crystal  symmetry  case  theory  remark  result
bare Mo(110)  -  bis(dimethylamino)dimethylsilane adsorbed, 1.12 nm² cell  r2SCAN+rVV10  crowded by its periodic images  change in the cell's dipole moment on adsorption (positive if its positive end points outward) 0.75 e Å; change in work function on adsorption -1.24 eV; zero-point correction to the adsorption energy -0.04 eV; harmonic entropy of adsorption (250 °C, 1 bar) -256 J/(mol K)
the reaction PH3* → PH2* + H* on Al/Ni-terminated NiAl(110)  -  -  rev-vdW-DF2  not checked against measurements  reaction energy (each species adsorbed separately) -0.32 eV
GaN  -  molybdenum interstitial ($\mathrm{Mo_{i}}$), net spin 2 μB at charge +2 and 1 μB at charge +1  HSE  such values missed their lab check  relaxation energy (charge +2, from the geometry of charge +1) 0.66 eV; Huang Rhys factor (charge +2, from the geometry of charge +1) 35; effective phonon energy (charge +2, along the +2/+1 configuration coordinate) 15 meV; relaxation energy (charge +1, from the geometry of charge +2) 0.66 eV; Huang Rhys factor (charge +1, from the geometry of charge +2) 32; effective phonon energy (charge +1, along the +2/+1 configuration coordinate) 17 meV
a free-standing (011) film of 7 cation layers cut from antipolar orthorhombic (Pbca) HfO2  -  indexed on a 10.0 × 5.2 × 5.0 Å cell, bare  r2SCAN+rVV10  not checked against measurements  effective coordination number in cation layer 1 (counted from the surface, mean of both faces) 4.7; effective coordination number in cation layer 2 (counted from the surface, mean of both faces) 6.2; effective coordination number in cation layer 3 (counted from the surface, mean of both faces) 6.8; effective coordination number in cation layer 4 (counted from the surface, mean of both faces) 6.8
hydroxylated (101) surface of α-cristobalite SiO$_2$, 4.9 OH nm⁻², all single silanols  -  reaction O-AlMe2* + H2O → O-AlMe(OH)* + CH4 (co-reactant's ligand exchange; following O-H* + AlMe3 → O-AlMe2* + CH4; the grafted Al is bonded to one O and one OH of the surface), 1.63 nm² cell  r2SCAN+rVV10  -  lower bound on the transition state's imaginary frequency 1114 cm-1
MoBr(CO)$_2$(g) dissociating to MoBr(CO)(g) and CO(g)  -  -  PBE0-D3(BJ)//ωB97X-D3(BJ)  not checked against measurements; a ground state's spin is unsure  bond dissociation energy at 0 K 1.45 eV
Ti(cyclo[CCHCHCHCH])(N(CH3)2)3 adsorbed on N/Ti-terminated TiN(100)  -  -  rev-vdW-DF2  -  net Bader charge on the adsorbate -0.88 e; work function change on adsorption (one adsorbate per 1.34 nm²) 0.10 eV; highest harmonic wavenumber of the adsorbate 3116 cm-1
organosilicate glass (SiCOH) with one methyl group to each Si (modelled as Si22C22O33H66)  -  reaction Si-CH3 + HCl → Si-Cl + CH4 of one molecule with one Si-CH3 bond, at one 1.85 Å bond picked for a low product, with the attacked Si bonded to 2 O and 2 C, and the leaving C to 3 H and 1 Si at angles of 110°, 111° and 112° to the bond  rev-vdW-DF2 on r2SCAN+rVV10 geometries  not checked against measurements; the glass is a bond-switching model  energy of the molecule beside the bond before it reacts (relative to the free gas and the empty glass) 0.15 eV
amorphous In-Ga-Zn oxide (In:Ga:Zn = 2:1:3)  -  O atom (neighbours Zn at 1.93 Å (which has 4 O), Zn at 1.96 Å (4 O), Zn at 2.00 Å (4 O), In at 2.29 Å (5 O); 2.48 Å from the defect) at an O vacancy (charge +2; the missing O was bonded to 1 In, 1 Ga and 2 Zn; nearest metals Zn at 2.1 Å, Zn at 2.1 Å, In at 2.4 Å, Ga at 2.6 Å and In at 3.0 Å)  LAK on r2SCAN geometries  such values missed their lab check; a learned potential made the glass  quadrupole coupling C_Q of ¹⁷O -1.40 MHz; field-gradient asymmetry η 0.88
CaNi$_4$Sn$_2$  I4/mcm, no. 140  r2SCAN structure  r2SCAN + SOC + Boltzmann transport with a constant mean free path  the same calculation in r2SCAN missed its lab check; so anisotropic that a polycrystal's value can lie far from the mean  apparent carrier density from the size of the mean Hall coefficient at 295 K 2.22 ×10²² cm⁻³; Hall mobility at 295 K per nm of mean free path 1.70 cm²/(V s)
amorphous In-Ga-Zn oxide (In:Ga:Zn = 1:2:1)  -  O atom (bonded to 1 In and 3 Ga at 1.84 to 2.52 Å), defect-free, quenched sample 2  LAK on r2SCAN geometries  such values missed their lab check; a learned potential made the glass  quadrupole coupling C_Q of ¹⁷O 3.83 MHz
the first transition state in the aqueous cleavage of the Si-P bond of SiH2(OH)-PH2 (a cluster model of phosphorus-doped silicon) by water  -  3 further explicit waters, in pure water, associative path; at this point: Si-O forms and 3 H transfers  B3LYP-D4/C-PCM  -  Si-P distance (bond to the leaving group) 2.300 Å; magnitude of the imaginary frequency 514 cm-1; Si-O distance (forming bond) 1.785 Å; angle between the forming bond and the bond to the leaving group 92 degrees